Calculated properties

silanol-terminated SiO2 (α-cristobalite, (101) face) with 4.9 single ≡Si–OH sites per nm², C atom (in C4H13N2Zr; bonded to 3 H and N; C-N 1.45 Å; one of 3 alike) of the adsorbed product of the step O-Zr(NMe2)3* → O-ZrH(NMe2)2* + MeN=CH2 (earlier: Zr(NMe2)4 binds at O-H and loses NMe2 as HNMe2), adsorbate coverage of 0.61 per nm² | r2SCAN on r2SCAN+rVV10 geometries (remark: the product may have lower forms) | Bader charge of C (ground state): 0.38 e | Bader charge of C (with the core hole, counting its charge): -0.72 e | adsorbate's gain of Bader electrons with the core hole (which overstates the charge transfer): 0.10 | range of the initial-state C 1s shifts over the like atoms (highest less lowest): 0.27 eV